Calculated properties

With GGA-PBEsol, we obtain for the solute Mo on the (110) surface of W (Im-3m) (unreconstructed, with the step along [1-11], on the vicinal (5 4 -1) surface with terraces 11.6 Å wide, one Mo per 8.2 Å of step, with Mo as an adatom on the terrace) a Δz above the unrelaxed top layer of the terrace of 1.76 Å and a d_min(Mo-W) of 2.43 Å.